Computed values

compound & symmetry & system & functional & remark & net spin moment [μB per atom] \\
\hline
Mn$_{3}$Pt$_{2}$ & P4/mmm & +2% uniaxial strain along [100] & r2SCAN & not the ground state & 2.59 \\